DFT results

Q: What does r²SCAN+rVV10 and r²SCAN give for cubic sodium selenoantimonate?
A: The elastic constant (C11) is 39.4 GPa, the elastic constant (C12) is 16.6 GPa and the elastic constant (C44) is 4.2 GPa.

Q: What does r²SCAN+U give for MoAlSc₂O₆ (space group R3)?
A: The rms displacement at 298 K (O, c) is 0.072 Å and the rms displacement at 298 K (O, perpendicular to c) is 0.067 Å.

Q: What does r²SCAN + SOC give for p-type transport in GaC₄N₂H₄Cl₃ (space group C2/c)?
A: The Seebeck coefficient at 600 K (doping 1e+18 per cm³) is 783 μV/K, the Seebeck coefficient at 600 K (doping 1e+19 per cm³) is 584 μV/K, the Seebeck coefficient at 600 K (doping 1e+20 per cm³) is 386 μV/K and the Seebeck coefficient at 600 K (doping 1e+21 per cm³) is 188 μV/K.

Task: estimate the r²SCAN+rVV10 result for PtBa₃Se₂ (space group Immm) (600 K).
Answer: frequency below which heat is carried (50%) 39 cm-1 and frequency below which heat is carried (90%) 93 cm-1